Calculated properties

Crystal; Space group; Functional; α_L (directional mean, 300 K, PBEsol) [10⁻⁶/K]; Mean linear CTE (300–1000 K, PBEsol) [10⁻⁶/K]; GGA-PBEsol mean Grüneisen coefficient at 300 K; α_V B_T (300 K, PBEsol) [MPa/K]
YZrSb; I4/mmm; PBEsol, quasi-harmonic to first order; 8.5; 9.2; 1.32; 2.21